{"compound": "LiBa2Bi3", "space_group": "I4mm", "system": "wavelength: 1064, thickness: 10", "method": "PBE", "lowest principal plasma energy [eV]": 0.42, "optical reflectance for 1064 nm light [%]": 72, "−Re(ε)/Im(ε) at a wavelength of 1064 nm": 2.60, "L*": 66, "color coordinate a*": 2, "CIE b*": -13}
{"compound": "Sr2CaAg2O5", "space_group": "Immm", "method": "r2SCAN+rVV10", "lowest principal plasma energy [eV]": 0.55, "flat-surface solar absorptance [%]": 66, "−Re(ε)/Im(ε) at a wavelength of 633 nm": 0.00, "optical reflectance for 633 nm light [%]": 18}
{"compound": "Be3Ti2N4", "space_group": "P-6m2", "method": "r2SCAN+rVV10", "lowest principal plasma energy [eV]": 0.61, "flat-surface solar absorptance [%]": 58, "−Re(ε)/Im(ε) at a wavelength of 633 nm": 0.00, "optical reflectance for 633 nm light [%]": 43}
{"compound": "NbPb4Se2", "space_group": "P3m1", "system": "wavelength: 633, thickness: 10", "method": "r2SCAN+rVV10", "lowest principal plasma energy [eV]": 1.17, "optical reflectance for 633 nm light [%]": 60, "−Re(ε)/Im(ε) at a wavelength of 633 nm": 0.23, "L*": 81, "color coordinate a*": 1, "CIE b*": -1}
{"compound": "Ca2InN", "space_group": "Cmcm", "system": "wavelength: 633, thickness: 10", "method": "r2SCAN+rVV10", "lowest principal plasma energy [eV]": 0.55, "second-highest principal plasma energy divided by the highest": 0.69, "optical reflectance for 633 nm light [%]": 47, "−Re(ε)/Im(ε) at a wavelength of 633 nm": 0.00, "L*": 72, "color coordinate a*": 3}
{"compound": "CsKAu", "space_group": "C2/m", "method": "r²SCAN", "lowest principal plasma energy [eV]": 1.64, "flat-surface solar absorptance [%]": 67, "visible light transmission (VLT) at 200 nm film thickness [%]": 4, "second-highest principal plasma energy divided by the highest": 0.82}
{"compound": "BaSbTe2", "space_group": "P4/mmm", "system": "wavelength: 633, thickness: 10", "method": "PBEsol", "lowest principal plasma energy [eV]": 5.26, "optical reflectance for 633 nm light [%]": 65, "−Re(ε)/Im(ε) at a wavelength of 633 nm": 0.74, "L*": 81, "color coordinate a*": 2, "CIE b*": 11}
{"compound": "Au4GaSn3Sb", "space_group": "R3m", "system": "wavelength: 633, thickness: 10", "method": "PBEsol", "lowest principal plasma energy [eV]": 5.19, "second-highest principal plasma energy divided by the highest": 1, "optical reflectance for 633 nm light [%]": 80, "−Re(ε)/Im(ε) at a wavelength of 633 nm": 1.20, "L*": 91, "color coordinate a*": 0.00}
{"compound": "CaMg4Hg", "space_group": "Cmmm", "system": "wavelength: 300, thickness: 10", "method": "PBEsol", "lowest principal plasma energy [eV]": 5.85, "optical reflectance for 300 nm light [%]": 72, "−Re(ε)/Im(ε) at a wavelength of 300 nm": 2.18, "L*": 92, "color coordinate a*": 1, "CIE b*": 1}
{"compound": "SrGa7P", "space_group": "I4mm", "system": "wavelength: 532, thickness: 10", "method": "PBEsol", "lowest principal plasma energy [eV]": 3.51, "second-highest principal plasma energy divided by the highest": 1, "optical reflectance for 532 nm light [%]": 77, "−Re(ε)/Im(ε) at a wavelength of 532 nm": 0.89, "L*": 90, "color coordinate a*": 1}
{"compound": "Ca4PdCd3", "space_group": "Im-3m", "system": "wavelength: 532, thickness: 10", "method": "PBEsol", "lowest principal plasma energy [eV]": 5.62, "second-highest principal plasma energy divided by the highest": 1, "optical reflectance for 532 nm light [%]": 46, "−Re(ε)/Im(ε) at a wavelength of 532 nm": 0.31, "L*": 74, "color coordinate a*": 3}
{"compound": "BaAc2Te2Se", "space_group": "Immm", "method": "r2SCAN+rVV10", "lowest principal plasma energy [eV]": 3.39, "flat-surface solar absorptance [%]": 55, "−Re(ε)/Im(ε) at a wavelength of 633 nm": 0.00, "optical reflectance for 633 nm light [%]": 9, "visible light transmission (VLT) at 200 nm film thickness [%]": 17, "absolute reflectance anisotropy between polarizations at 633 nm [points]": 8}